Calculations on the V_{Al}–Mg_{Al} complex in aluminum nitride (AlN) (charge 0, spin 1, about Cs symmetry, nucleus: Al with 4 N at 1.87 to 1.88 Å, 5.11 Å from the atom with the most spin, mean of 2 alike) with DD-PBE0 on HSE06 geometries (remark: the ground state is unsure; may be spin-contaminated) yield a ²⁷Al quadrupolar coupling constant of 2.96 MHz and a local spin population from Voronoi analysis of 0.001 electrons.

With PBEsol on HSE06 geometries, we obtain for the Zr_{Al}–N_{O} complex in corundum (alumina) (charge +1, spin 1/2, about C1 symmetry, nucleus: Al with 5 O at 1.81 to 2.03 Å and 1 N at 1.93 Å, 1.93 Å from the atom with the most spin) (remark: the sign means little, as η is near 1) a ²⁷Al quadrupolar coupling constant of 4.24 MHz.

With DD-PBE0 on HSE06 geometries, we obtain for the Ta_{Hf}–Al_{Hf} complex in HZO (HfZrO4) (Pc, No. 7) (polar orthorhombic phase, Hf and Zr in alternate (001) planes, charge +1, spin 1/2, about C1 symmetry, nucleus: Al with 6 O at 1.91 to 1.98 Å, part of the defect, 1.95 Å from the atom with the most spin) a ²⁷Al quadrupolar coupling constant of 3.29 MHz and a local spin population from Voronoi analysis of -0.009 electrons.

Calculations on the Ti_{Hf}–Al_{Si} complex in tetragonal hafnium silicate (HfSiO4) (I41/amd, No. 141) (charge +2, spin 3/2, about C1 symmetry, nucleus: Al with 4 O at 1.69 to 1.81 Å, part of the defect, 1.81 Å from the atom with the most spin) with r2SCAN on HSE06 geometries yield a ²⁷Al quadrupolar coupling constant of -13.4 MHz and a local spin population from Voronoi analysis of -0.010 electrons.

Calculations on the Cu_{i}–Al_{Hf} complex in baddeleyite-type hafnium oxide (charge +1, spin 1/2, about C1 symmetry, nucleus: Al with 5 O at 1.79 to 2.13 Å and 1 Cu at 2.49 Å, part of the defect, 2.49 Å from the atom with the most spin) with r2SCAN on HSE06 geometries yield a ²⁷Al quadrupolar coupling constant of 6.20 MHz and a local spin population from Voronoi analysis of -0.004 electrons.

With r2SCAN on HSE06 geometries, we obtain for the Cl_{C}–Al_{Si} complex in 4H-silicon carbide (4H polytype, charge +1, spin 1/2, on the hexagonal site of C and the hexagonal site of Si, about Cs symmetry, nucleus: Al with 3 C at 1.91 Å and 1 Cl at 2.30 Å, part of the defect, 3.88 Å from the atom with the most spin) a ²⁷Al quadrupolar coupling constant of 28.4 MHz and a local spin population from Voronoi analysis of 0.000 electrons.